DFT results

Calculations on magnesium orthoarsenate (Cmce) with r²SCAN+U yield a bulk modulus B of 127 GPa.
Calculations on IrCuBe2 (Fm-3m) with r²SCAN yield a bulk modulus B of 208 GPa.
Calculations on PbCu2O2 (C2/c) with r²SCAN yield a bulk modulus B of 59 GPa.
With r²SCAN, we obtain for YZr3Ir2 (Pmc2_1) a bulk modulus B of 123 GPa.
Calculations on L12 TaCo3 (Pm-3m) with r²SCAN yield a bulk modulus B of 251 GPa.
With r²SCAN, we obtain for K4UO5 (P-1) a bulk modulus B of 44 GPa.
Calculations on Er5P4Se (R-3m) with r²SCAN yield a bulk modulus B of 94 GPa.
With r²SCAN, we obtain for Pd5HgSe (P4/mmm) a bulk modulus B of 146 GPa.
Calculations on La4CoCu3 (Pmm2) with r²SCAN+rVV10 yield a bulk modulus B of 50 GPa.
Experiment gives CoCO3 (R-3c) a bulk modulus of 125 GPa. With r²SCAN, we obtain for spherocobaltite (cobalt(II) carbonate) a bulk modulus B of 136 GPa.
With r²SCAN, we obtain for NiTeO4 (P2_1/c) a bulk modulus B of 167 GPa.
Calculations on WC-type ZrSe with r²SCAN yield a bulk modulus B of 126 GPa.